Calculated properties

Within WC, Ti3Nb [#38] (remark: doubtful: it includes the strain energy of another functional's geometry) is found to have an enthalpy of formation of 0.05 eV/atom. Within vdW-DF3-opt1, K2GaH5 [P4/mmm] is found to have a hole effective mass mh* harmonically averaged over directions of 0.668 m0, a VRH shear modulus G of 16.16 GPa, a Young's modulus E in the Hill approximation of 39.22 GPa, a second-order elastic constant C11 of 45.88 GPa and a second-order elastic constant C12 of 1.03 GPa. MgHg3SSe2Te [Cm] (-1.2% biaxial strain in the (100) plane) was studied in PBEsol (remark: without LO-TO splitting), where its highest Γ-point phonon frequency equals 337 cm⁻¹. Within HSE06, Zr4LiCu [#65] is found to have a cell volume per atom of 20.0 Å3/atom.